According to optB88-vdW//rev-vdW-DF2, the reaction Ru(cymene)(chd)* → Ru(cyclo[C(C(CH3)2)CHCHC(CH3)CHCH])(chd)* + H* on Ru(0001) precovered with 5.0 O per nm² (1.59 nm² cell, chd: 1,3-cyclohexadiene, cymene: p-cymene) (remark: the same calculation in rev-vdW-DF2 missed its lab check on clean surfaces' barriers; any barrier to entering the layer is left out) has a transition-state energy referenced to the vapour-phase reactant of -0.88 eV.

According to rev-vdW-DF2, the reaction SiHCl3* → SiCl3* + H* on Si-terminated NbSi2(10-12) precovered with 9.1 Cl per nm² (1.53 nm² cell) (remark: this method missed its lab check on clean surfaces' barriers; the layer has a lower arrangement that the search missed; the surface itself rearranges; counts from the reactant's rearranged layer; the top may be too high, as its layer is in a higher form than the reactant's; the search may have missed a lower arrangement of the layer; may include a further rebuilding of the surface) has a transition-state energy referenced to the vapour-phase reactant of 1.39 eV.

According to r2SCAN+rVV10//rev-vdW-DF2, the reaction Si3H8* → SiH3SiH2* + SiH3* on Co/Si-terminated CoSi(100) precovered with 0.6 iPr-dad per nm² (1.56 nm² cell, iPr-dad: 1,4-diisopropyl-1,4-diazabutadiene) (remark: the same calculation in rev-vdW-DF2 missed its lab check on clean surfaces' barriers; the slab's lower magnetic state isn't used) has a transition-state energy referenced to the vapour-phase reactant of -3.59 eV.

At the r2SCAN+rVV10//rev-vdW-DF2 level, Al(CH3)3* → Al(CH3)2* + CH3* over Rh(211) precovered with acetylacetonate at 1.7 nm⁻² (1.78 nm² cell, acac: acetylacetonate) (remark: the same calculation in rev-vdW-DF2 missed its lab check on clean surfaces' barriers; any barrier to entering the layer is left out; only an estimate, as no saddle converged; the slab's lower magnetic state isn't used) shows a transition-state energy referenced to the vapour-phase reactant of -2.59 eV.

According to optB88-vdW//rev-vdW-DF2, HCOOH* → HCO* + OH* on CO-precovered Ir(111) (3.9 CO/nm²) (surface cell area 1.03 nm²) (remark: the same calculation in rev-vdW-DF2 missed its lab check on clean surfaces' barriers; any barrier to entering the layer is left out) has a transition-state energy referenced to the vapour-phase reactant of -0.21 eV.

According to optB88-vdW//rev-vdW-DF2, the reaction MoCl4* → MoCl3* + Cl* on Si-terminated tetragonal MoSi2(112) precovered with 16.9 Si per nm² (1.24 nm² cell) (remark: the same calculation in rev-vdW-DF2 missed its lab check on clean surfaces' barriers; the layer has a lower arrangement that the search missed; the surface itself rearranges; counts from the reactant's rearranged layer; the barrier may be too low, as DFT didn't follow the whole path) has a transition-state energy referenced to the vapour-phase reactant of -2.70 eV.

According to rev-vdW-DF2, the elementary step MoO2I2* → MoO2I* + I* on O-covered Mo(321) with 10.8 preadsorbed O atoms per nm² (surface cell area 1.11 nm²) (remark: this method missed its lab check on clean surfaces' barriers; the layer rearranges into a higher form than its reference, and a lower one may exist) has a transition-state energy referenced to the vapour-phase reactant of -3.10 eV and an ETS(covered) − ETS(clean), both relative to the gas phase of 3.77 eV.

According to optB88-vdW//rev-vdW-DF2, H loss from adsorbed AlH(CH3)2 to give Al(CH3)2* and H* on Al/Co-terminated CoAl(110) with 14.3 atoms/nm² of predeposited Al (surface cell area 0.91 nm²) (remark: the same calculation in rev-vdW-DF2 missed its lab check on clean surfaces' barriers) has a transition-state energy referenced to the vapour-phase reactant of -1.59 eV and an ETS(covered) − ETS(clean), both relative to the gas phase of 0.85 eV.

According to r2SCAN+rVV10//rev-vdW-DF2, the reaction SiH3N(CH3)2* → SiH2N(CH3)2* + H* on Si-terminated IrSi(011) (axes b < a < c) precovered with 2.5 CH2CHCH2 per nm² (surface cell area 1.57 nm²) (remark: the same calculation in rev-vdW-DF2 missed its lab check on clean surfaces' barriers; the layer rearranges into a higher form than its reference, and a lower one may exist; any barrier to entering the layer is left out) has a transition-state energy referenced to the vapour-phase reactant of -0.38 eV.

According to r2SCAN+rVV10//rev-vdW-DF2, SiH3Cl* → SiH3* + Cl* on Si-terminated tetragonal WSi2(112) with 8.0 Cl/nm² preadsorbed (surface cell area 1.24 nm²) (remark: the same calculation in rev-vdW-DF2 missed its lab check on clean surfaces' barriers; the layer has a lower arrangement that the search missed; the surface itself rearranges; may include a further rebuilding of the surface) has a transition-state energy referenced to the vapour-phase reactant of 1.83 eV and an ETS(covered) − ETS(clean), both relative to the gas phase of 1.86 eV.

According to optB88-vdW//rev-vdW-DF2, the reaction AlH(CH3)2* → AlH(CH3)* + CH3* on Al/Ni-terminated NiAl(110) precovered with 3.0 (EtCp) per nm² (1.64 nm² cell) (remark: the same calculation in rev-vdW-DF2 missed its lab check on clean surfaces' barriers; the saddle has no imaginary mode on a rigid slab; any barrier to entering the layer is left out) has a transition-state energy referenced to the vapour-phase reactant of -0.70 eV.

At the optB88-vdW//rev-vdW-DF2 level, the reaction Al(CH3)2Cl* → Al(CH3)Cl* + CH3* on Al-terminated θ-CuAl2(001) precovered with 2.2 Me-amd per nm² (1.83 nm² cell, Me-amd: N,N'-dimethylacetamidinate) (remark: the same calculation in rev-vdW-DF2 missed its lab check on clean surfaces' barriers; the layer has a lower arrangement that the search missed; the barrier may be too high, as the path starts above the reactants' lowest state; counts from the reactant's rearranged layer; the top may be too high, as its layer is in a higher form than the reactant's) shows a transition-state energy referenced to the vapour-phase reactant of -0.54 eV.

According to RPBE//rev-vdW-DF2, the reaction Si2Cl6* → SiCl2SiCl3* + Cl* on Ni/Si-terminated NiSi(111) precovered with 1.3 iPr-amd per nm² (1.54 nm² cell, iPr-amd: N,N'-diisopropylacetamidinate) has a transition-state energy referenced to the vapour-phase reactant of 1.06 eV.

At the RPBE//rev-vdW-DF2 level, the reaction TaI5* → TaI4* + I* on Si-terminated TaSi2(10-12) precovered with 17.7 Ta per nm² (1.53 nm² cell) (remark: the layer has a lower arrangement that the search missed; the surface itself rearranges; only an estimate, as no saddle converged; a reactant or product has no intact minimum) shows a transition-state energy referenced to the vapour-phase reactant of -6.01 eV.

At the RPBE//rev-vdW-DF2 level, the reaction Ni(CH2CHCH2)(Cp)* → Ni(cyclo[CCHCHCHCH])(CH2CHCH2)* + H* on Ni-terminated δ-Ni2Si(100) (axes b < a < c) precovered with 5.7 CH3 per nm² (surface cell area 1.05 nm²) (remark: the layer rearranges into a higher form than its reference, and a lower one may exist; the barrier may be too low, as DFT didn't follow the whole path; any barrier to entering the layer is left out) shows a transition-state energy referenced to the vapour-phase reactant of 1.51 eV.